* aqueous [In(C2H7NO)2(H2O)2]³⁺, distorted octahedral, singlet, ligand bound by 2 alcohol OH and 2 amine N, protonated at coordinated alcohol O ×2; ligand, in any protonation state: ethanolamine: B3LYP-D4/C-PCM with no outer waters shortest bond length from In to the ligand's amine N 2.219 Å, longest bond length from In to the ligand's amine N 2.227 Å, shortest bond length from In to the ligand's alcohol OH 2.254 Å, longest bond length from In to the ligand's alcohol OH 2.267 Å, d_min(In–OH2) 2.222 Å, maximum In–O(water) bond length 2.228 Å